Calculated properties

With DFT-r2SCAN, we obtain for the complex formed by substitutional B on the Si site and substitutional La on the Hf site in tetragonal HfSiO₄ [No. 141] (ground-state structure at each charge state q) (remark: not checked against measurements) a minimum principal component of the elastic dipole tensor for q = 0 (positive = expansive) of 14.0 eV, an intermediate eigenvalue of the elastic dipole tensor in charge state 0 (positive for lattice expansion) of 16.7 eV and a highest principal component of the elastic dipole tensor, P_max (charge state 0, positive for expansion of the host) of 24.6 eV. With DFT-r2SCAN, we obtain for the complex formed by substitutional Mg on the Si site and a C self-interstitial in 4H-SiC (ground-state structure at each charge state q) (remark: not checked against measurements) a minimum principal component of the elastic dipole tensor for q = 0 (positive = expansive) of 14.6 eV, an intermediate eigenvalue of the elastic dipole tensor in charge state 0 (positive for lattice expansion) of 22.4 eV and a highest principal component of the elastic dipole tensor, P_max (charge state 0, positive for expansion of the host) of 37.3 eV.